Calculated properties

Co8Al3C (space group P422) / DFT-PBEsol / enthalpy of formation: 0.2 eV atom⁻¹
MgZn2Te3 (space group Cmc21) / DFT-r2SCAN / enthalpy of formation: -0.7 eV atom⁻¹
Cu2In2STe2Se (space group P1) / DFT (LDA) / enthalpy of formation: -0.3 eV atom⁻¹
Ti2VMo2 (space group R-3m) / r2SCAN+SOC / enthalpy of formation: -0.1 eV atom⁻¹
Cu2TeI6 (space group R-3) / rVV10 / enthalpy of formation: -0.5 eV atom⁻¹
K2AcLaSe4 (space group P2/m) / SOGGA / enthalpy of formation: -1.7 eV atom⁻¹
RuIrNiAl3 (space group P4mm) / DFT-PBEsol / enthalpy of formation: -0.8 eV atom⁻¹
HfZrTiSSe5 (space group P1) / optB86b-vdW (remark: doubtful: it includes the strain energy of another functional's geometry) / enthalpy of formation: -1.3 eV atom⁻¹